| crystal | space group | system | functional | remark | result |
|---|---|---|---|---|---|
| single Ir adatom on a free-standing pristine 1H-TaS2 monolayer | - | - | rev-vdW-DF2 | not checked against measurements | through-plane migration barrier across the sheet from the deepest site 2.97 eV |
| Σ61 (650)[001] symmetric tilt grain boundary in fcc Cu | - | - | LAK + Landauer transport | the same calculation in r2SCAN missed its lab check; a lower structure may exist; may depend on the cell's size | specific resistance 0.0529 fΩ m²; average electron reflection coefficient 5.82 %; conductance per area from the Landauer formula 1.101 ×10¹⁵ S/m² |
| splitting of a free BH(OH2) molecule into neutral B(OH2) and H fragments | - | - | PBE0-D3(BJ)//ωB97X-D3(BJ) | not checked against measurements; a structure keeps a stray imaginary mode; the neutral has a lower form | 0 K bond dissociation energy 3.47 eV |
| amorphous SiC:H dielectric whose H atomic fraction is 42% (represented by Si40C44H60) | - | reaction Si-C + H2O → Si-OH + H-C of one molecule with one Si-C bond, mean over 3 typical bonds | PBE0-D3(BJ) on r2SCAN+rVV10 geometries | the same calculation in r2SCAN+rVV10 missed its lab check on reaction energies; the glass is a bond-switching model | ΔEr with respect to the isolated gas molecule and the empty glass host (exothermic if < 0) 0.73 eV |
| clean (110) surface of tungsten | - | HfCl4 adsorbed on a full inhibitor layer of butylphosphonic acid (bound by BuPO3H2 → PC4H10O3* + ½ H2; 5.4 per nm²), less one molecule per cell,, 1.48 nm² cell | transition-state theory on optB88-vdW//r2SCAN+rVV10 | not checked against measurements; the adsorbed precursor has a lower state, perhaps behind a barrier; the reference layer relaxed to a lower form; with estimated vibrations | Arrhenius activation energy of molecular desorption at 250 °C 0.53 eV; log10[k_des,mol (s⁻¹)] at 150 °C 10.1; log10[k_des,mol (s⁻¹)] at 250 °C 11.3; log10[k_des,mol (s⁻¹)] at 350 °C 12.2 |
| gas-phase dissociative ionization e⁻ + RhCp(CNMe) → RhCp + CNMe⁺ + 2 e⁻ | - | CNMe: methyl isocyanide | ωB97M-V//ωB97X-D3(BJ) | not checked against measurements; a ground state's spin is unsure | 0 K thermochemical threshold energy 13.11 eV |
| otherwise hydrogen-covered germanium (110) face | - | band of the bend of GeH bonded to three Ge (4 modes per cell) at the reacting site after the step GeH4(g) → GeH3* + H* (at two bonded surface atoms (bare Ge and bare Ge)), 1.4 nm² cell | PBEsol | the product may have lower forms | intensity-weighted mean harmonic frequency 542 cm^-1 |
| (CH3)3CN(ad) → CH3C(CH2)(CH3)N(ad) + H(ad) on β-Mo2N(001) (Mo/N-terminated) | - | - | r2SCAN+rVV10//rev-vdW-DF2 | the same calculation in rev-vdW-DF2 missed its lab check | activation barrier relative to the adsorbed reactant 0.85 eV |
| Sc at the Σ5 (210)[001] symmetric tilt grain boundary in fcc Ir | - | substituting for Ir, 6.05 solute atoms per nm² | PBEsol + Landauer transport | the same calculation in r2SCAN missed its lab check on pure metals' clean boundaries; may not be converged | change in specific resistance relative to the clean grain boundary 0.44 fΩ m²; specific resistance 0.888 fΩ m²; average electron reflection coefficient 64.7 %; conductance per area from the Landauer formula 0.7287 ×10¹⁵ S/m² |
| a-Si3N4 with 4.3 NH2/nm² and 4.3 NH/nm² | - | reaction N-H* + BuCHCH2 → N-(BuCHCH2·H)* (BuCHCH2 = 1-hexene), 1.16 nm² cell, gas at 10 Pa | transition-state theory on ωB97M-V//r2SCAN+rVV10 | r2SCAN+rVV10 missed its lab check on sticking probabilities; its edge-sharing tetrahedra may be unusually reactive; one patch of a glass that a learned potential made; the slab has a lower form | log10 of the net turnover frequency in s⁻¹ at 150 °C, neglecting competing reactions -22.3; log10 of the net turnover frequency in s⁻¹ at 250 °C, neglecting competing reactions -18.4; log10 of the net turnover frequency in s⁻¹ at 350 °C, neglecting competing reactions -15.8; log10 of the net turnover frequency in s⁻¹ at 450 °C, neglecting competing reactions -13.9 |
| (101) surface of α-cristobalite SiO2 with a single-silanol density of 4.9 nm⁻² | - | C atom (in C2F3O2; bonded to 3 F and C) of the adsorbed product of the step OH* + CF3COOH → O2CCF3* + H2O, coverage 0.61 per nm² | r2SCAN ΔSCF on r2SCAN+rVV10 geometries | not checked against measurements; the product may have lower forms | C 1s core-level shift with respect to C bound to 3 F and another C in gaseous CF3COOH -0.65 eV; initial-state contribution to the C 1s core-level shift relative to C bonded to 3 F and C in gas-phase CF3COOH 0.11 eV; C 1s final-state shift vs. C with 3 F and one C as nearest neighbors in CF3COOH vapor -0.76 eV |
| Ce-doped polar orthorhombic ZrO2 (Pca2₁) with Ce on 6.25% of cation sites | - | (001) film at -1% biaxial strain, one quasi-random Zr30Ce2O64 cell, uniform polarization reversal with oxygen crossing the cation planes, through Pbcm | r²SCAN | not checked against measurements | polarisation switching barrier 139.4 meV per formula unit; end-point energy difference of the switching path (final minus initial) at fixed dopant arrangement -0.1 meV per formula unit; ½ΔP on switching, c-axis component 68.6 μC/cm2 |
| AlN(10-10) with all Al on-top sites singly occupied by NH2 and all N on-top sites by H | - | band of the umbrella of CH3 bonded to C (mixed with the wag of CH2 bonded to C and N; 4 modes per cell) at the reacting site after the step N-H* + Hf(NEtMe)4 → N-Hf(NEtMe)3* + HNEtMe, 0.9 nm² cell | r2SCAN+rVV10 | noisy force constants; the product may have lower forms | harmonic wave number of the lowest-energy mode in the band 1371 cm^-1; highest harmonic frequency in the band 1391 cm^-1 |
| short-circuited Au(001)/BaTiO3(001)/Au(001) capacitor with a tetragonal P4mm film | - | 17 cation planes thick, ending in TiO2, fcc Au strained to fit the film, abrupt single-domain model | PBEsol on r2SCAN+rVV10 geometries | the same calculation in HSE06 missed its lab check; sensitive to the k-mesh; carriers spilled into the film in r2SCAN+rVV10, so barriers and fields reflect a pinned band edge, not the interface | n-type Schottky barrier with polarisation pointing away from the interface -0.12 eV; electron injection barrier at the electrode to which the polarization points -0.27 eV; hole barrier height for polarization directed away from the interface 1.91 eV; p-type SBH (polarization into the interface) 2.07 eV |
| c-[CH(O)CHCHCHCH]* → CHCHCHCHCHO* on Ni(111) | - | - | harmonic transition-state theory on r2SCAN+rVV10//rev-vdW-DF2 | the same calculation in rev-vdW-DF2 missed its lab check on barriers | log10 k_fwd (s⁻¹) at 200 °C 8.7; log10 k_fwd (s⁻¹) at 300 °C 9.5; log10 k_fwd (s⁻¹) at 400 °C 10.1; log₁₀ of the backward rate constant kb (s⁻¹) at 300 °C 5.6 |
| amorphous multicomponent oxide with In, Ga and Zn cations in a mole ratio of 2:2:1 | - | O atom (bonded to 1 In and 2 Ga; 2.58 Å from the defect) at interstitial H (charge -1; as H on metal; nearest metals In at 1.9 Å, In at 2.0 Å, Ga at 2.6 Å, Ga at 3.1 Å and In at 3.1 Å) | HSE06 on r2SCAN geometries | such values missed their lab check; a learned potential made the glass; usually not the lowest form at this charge | ¹⁷O QCC (C_Q) 6.06 MHz |
| amorphous multicomponent oxide with In, Ga and Zn cations in a mole ratio of 2:1:1 | - | O atom (bonded to 1 Ga and 3 Zn; 2.33 Å from the defect) at interstitial H (charge -1; as H on metal; nearest metals In at 1.8 Å, Zn at 1.9 Å, Zn at 1.9 Å, Zn at 2.3 Å and Ga at 3.2 Å) | r²SCAN | not checked against measurements; a learned potential made the glass; usually not the lowest form at this charge; without the cell's charged background, about 0.2 eV higher per unit of positive charge; with the core hole its sign may differ | O 1s binding energy shift in the initial-state approximation, relative to the O mean in the pristine film -0.29 eV; initial-state O 1s core-level binding energy shift relative to the same atom in the defect-free structure -0.18 eV |
| clean Si(001)-2×1, with one Ga atom in the nearest like top site that isn't bonded to the site | - | reaction PH3(g) → PH2* + H* (dissociative adsorption) at the two atoms of one dimer (bare Si and bare Si), 2.36 nm² cell | RPBE//r2SCAN+rVV10 | not checked against measurements | ΔE_rxn from the separated reactants to the product -1.76 eV |
| the reaction HBr* → Br* + H* on Si-terminated C54-TiSi2(111) precovered with 8.8 Br per nm² | - | 1.36 nm² cell | r2SCAN+rVV10//rev-vdW-DF2 | the same calculation in rev-vdW-DF2 missed its lab check on clean surfaces' barriers; the layer has a lower arrangement that the search missed; the surface itself rearranges; the layer rearranges into a higher form than its reference, and a lower one may exist; the search may have missed a lower arrangement of the layer; may include a further rebuilding of the surface; the layer is metastable | ETS − E(gas-phase reactant) 0.88 eV |
| the gas-phase protolysis Rh(CH2CHCH2)3 + (CH3)2NNH2 → Rh(CH3N(CH3)NH)(CH2CHCH2)2 + CH3CHCH2 | - | - | ωB97X-D3(BJ) | - | ΔSr(T = 298 K, P = 1 bar) -2.6 J/(mol K); ZPE contribution to the enthalpy of reaction -2.5 kJ/mol |
| low-density a-InGaZnO4 model with ρ = 4.75 g·cm⁻³ | - | O atom (bonded to 4 In; 2.72 Å from the defect) at an O vacancy holding one H (charge -1; as H on metal; the missing O was bonded to 3 In; nearest metals In at 2.0 Å, In at 2.6 Å, In at 2.9 Å, Zn at 3.1 Å and In at 3.6 Å) | HSE06 on r2SCAN geometries | such values missed their lab check; a learned potential made the glass; metals trap two of the electrons, and in HSE06 such forms are almost never as stable as charge +1 | ¹⁷O QCC (C_Q) -2.34 MHz |
| Ir_i in amorphous Ru46W28N26 | - | relaxed from the largest voids, mean over sites | PBEsol on r2SCAN geometries | the same calculation in r2SCAN missed its lab check; a learned potential made the glass; some hops don't start from their lowest state; single hops understate the barrier to diffusion | smallest single-jump activation barrier 1.36 eV; transition-state solution energy for the easiest hop, relative to bulk iridium 2.20 eV |
| gas-phase dissociation SiH2F(NsBu2) → SiH2(NsBu2) + F | - | - | PBE0-D3(BJ)//ωB97X-D3(BJ) | not checked against measurements | 0 K bond dissociation energy 6.40 eV |
| hydroxylated m-HfO2(-111) (2.3 terminal OH and 2.3 μ-OH per nm²) | - | band of the symmetric C-H stretch of CH3 bonded to N (2 modes per cell) at the reacting site after the step O-H* + SiMe2(NMe2)2 → O-SiMe2(NMe2)* + HNMe2, 1.3 nm² cell | PBEsol | not checked against measurements; the product may have lower forms | infrared intensity I⊥ (per cell, field perpendicular to the surface plane) 41 km/mol |
| amorphous In-Ga mixed oxide with a molar In-to-Ga ratio of 1:1 | - | O atom (bonded to 2 In and 1 Ga at 1.84 to 2.10 Å), defect-free, quenched sample 3 | LAK on r2SCAN geometries | such values missed their lab check; a learned potential made the glass | ¹⁷O QCC (C_Q) 4.96 MHz |
| Lu3TlC | Pm-3m | r2SCAN structure | PBEsol + Boltzmann transport with a constant mean free path | the same calculation in r2SCAN missed its lab check; its Fermi surface is small, so slight doping could change this greatly | ordinary Hall coefficient R0 in the weak-field limit at 295 K (negative for electron-like carriers) -157 ×10⁻¹⁰ m³/C |
| clean (0001) surface of ruthenium | - | reaction Ru(EtCp)2 → C14H17Ru* + H* (by C-H scission; Ru(EtCp)2 = bis(ethylcyclopentadienyl)ruthenium) at a full inhibitor layer of methoxytrimethylsilane (bound by SiMe3(OMe) → SiC4H11O* + ½ H2; 2.5 per nm²), 1.57 nm² cell | rev-vdW-DF2//r2SCAN+rVV10 | not checked against measurements | ΔE, separated reactants → adsorbed products -0.11 eV |
| acetic acid adsorbed on fluorinated bixbyite Y2O3(111), with 3.1 bridging F per nm² | - | coverage 0.52 per nm², intact | RPBE-D3//r2SCAN+rVV10 | not checked against measurements; at best metastable, as a reacted form is lower in r2SCAN+rVV10 | adsorption energy (negative if bound) -1.19 eV |
| amorphous In-Ga mixed oxide with a molar In-to-Ga ratio of 1:5 | - | Ga atom (bonded to 4 O and 1 H; to 4 O without the defect; 1.99 Å from the defect) at an O vacancy holding two H (charge 0; as two H on metals; the missing O was bonded to 3 Ga; nearest metals Ga at 2.0 Å, Ga at 2.0 Å, Ga at 2.5 Å, Ga at 3.2 Å and Ga at 3.6 Å) | HSE06 on r2SCAN geometries | such values missed their lab check; a learned potential made the glass | ⁷¹Ga QCC (C_Q) 15.8 MHz |
| *CH2 + *O → *CH + *OH on Mo(321) | - | - | optB88-vdW//rev-vdW-DF2 | the same calculation in rev-vdW-DF2 missed its lab check | ETS − EIS, with the reactants adsorbed separately as the initial state 1.03 eV |
| elementary step CH3Br* → CH3* + Br* on the Si-terminated (210) surface of TiSi (cell with b < c < a) | - | - | harmonic transition-state theory on RPBE//rev-vdW-DF2 | - | log10 k_fwd (s⁻¹) at 200 °C 2.8; log10 k_fwd (s⁻¹) at 300 °C 4.5; log10 k_fwd (s⁻¹) at 400 °C 5.7; log₁₀(k_−1/s⁻¹), reverse step, per site with θ = 1 for each reacting adsorbate, T = 300 °C -2.4; log10 of the reactive sticking coefficient at 300 °C -9.2 |
| Ar–In pair (neutral atoms, isolated) | - | lowest electronic state found, spin-unrestricted | scalar-relativistic r2SCAN | - | ⟨S²⟩ at 3.25 Å 0.76 |